vdW-DF-C09 run on PtAuF6 [R-3], 4 GPa (remark: doubtful: a missing or small moment may come from starting with too little spin, or none) finished: density of states within about 0.2 eV of the Fermi level = 1.098 states/eV per atom
r2SCAN+rVV10 run on LaNiO3 [Pm-3m] finished: density of states within about 0.2 eV of the Fermi level = 0.232 states/eV per atom
rev-vdW-DF2 run on ZrTiSe2Te2 [P-3m1] finished: density of states within about 0.2 eV of the Fermi level = 0.511 states/eV per atom
DFT-LDA run on RbCd4Bi3 [P4/mmm] finished: density of states within about 0.2 eV of the Fermi level = 0.206 states/eV per atom
AM05 run on Cu4Zn3 [Immm], 7.5 GPa finished: density of states within about 0.2 eV of the Fermi level = 0.255 states/eV per atom
MVS run on TiMnFePt [Pmmm], uniaxial [001] strain of -2.4% (remark: doubtful) finished: density of states within about 0.2 eV of the Fermi level = 0.595 states/eV per atom, mean Fermi velocity = 2.802 10⁵ m/s, spin polarisation near the Fermi level = -85.68 %, largest spin moment on one atom = 3.394 μB
r2SCAN+SOC run on Sr2MnTaO6 [Fm-3m] finished: density of states within about 0.2 eV of the Fermi level = 0.164 states/eV per atom, largest spin moment on one atom = 3.716 μB, largest orbital moment on one atom, in size = 0.014 μB
optPBE-vdW run on Nb5Pd [Cmmm] finished: density of states within about 0.2 eV of the Fermi level = 0.887 states/eV per atom
HSE06 hybrid DFT run on CSi3 [Pmmn] finished: density of states within about 0.2 eV of the Fermi level = 0.018 states/eV per atom
DFT (PBEsol) run on YSc2Pd3 [P4/mmm], 10 GPa finished: density of states within about 0.2 eV of the Fermi level = 0.658 states/eV per atom
HSE06 hybrid DFT run on Ca2Ni4AgSb3 [P-4m2] finished: density of states within about 0.2 eV of the Fermi level = 0.384 states/eV per atom
r2SCAN meta-GGA run on Co2Ni2AgAl5 [P2/m], at 6 GPa finished: density of states within about 0.2 eV of the Fermi level = 0.454 states/eV per atom
r2SCAN meta-GGA run on Mn2Rh3Bi [P-3m1] finished: density of states within about 0.2 eV of the Fermi level = 0.294 states/eV per atom, spin polarisation near the Fermi level = 69.48 %, largest spin moment on one atom = 3.952 μB
vdW-DF3-opt2 run on TaZrSTe3 [P3m1] finished: density of states within about 0.2 eV of the Fermi level = 0.659 states/eV per atom
HSE06 hybrid DFT run on Nd2NiO4 [I4/mmm] (remark: doubtful: the run may have ended in a false, metastable or unconverged electronic or spin state) finished: density of states within about 0.2 eV of the Fermi level = 0.696 states/eV per atom, spin polarisation near the Fermi level = 100 %
LAK run on TaW7 [P4/mmm] finished: density of states within about 0.2 eV of the Fermi level = 0.300 states/eV per atom
optB86b-vdW run on TaTi2Se6 [C2/m], -1.2% biaxial strain in the (001) plane finished: density of states within about 0.2 eV of the Fermi level = 0.442 states/eV per atom
r2SCAN meta-GGA run on CrIr3Ru2 [Amm2], uniaxial [010] strain of -0.5% finished: density of states within about 0.2 eV of the Fermi level = 0.740 states/eV per atom, energy relative to the unstrained cell = 0.667 meV/atom, uniaxial stress, positive in tension = -2.915 GPa
PBEsol+D3(BJ) run on BaSrMgGa2As4 [Cm] (remark: doubtful) finished: density of states within about 0.2 eV of the Fermi level = 0.129 states/eV per atom
DFT (PBEsol) run on Cu4S3Se [P-4m2] finished: density of states within about 0.2 eV of the Fermi level = 0.787 states/eV per atom, shear modulus (Hill average) = 14.32 GPa, Young's modulus (Hill average) = 40.87 GPa, elastic constant C11 = 117.1 GPa, elastic constant C12 = 74.20 GPa, elastic constant C13 = 88.41 GPa
HSEsol run on W [Im-3m] finished: density of states within about 0.2 eV of the Fermi level = 0.291 states/eV per atom, mean Fermi velocity = 10.16 10⁵ m/s
HSE06 hybrid DFT run on Zr2PdMn3Al2 [P3m1], (10-10)-plane biaxial strain: +1.6% finished: density of states within about 0.2 eV of the Fermi level = 0.261 states/eV per atom, spin polarisation near the Fermi level = -6.73 %, largest spin moment on one atom = 4.119 μB
OFR2 run on Rh3PtCu4 [P2/m], 8 GPa finished: density of states within about 0.2 eV of the Fermi level = 0.868 states/eV per atom
SCAN run on TaW2N3 [R32] finished: density of states within about 0.2 eV of the Fermi level = 0.441 states/eV per atom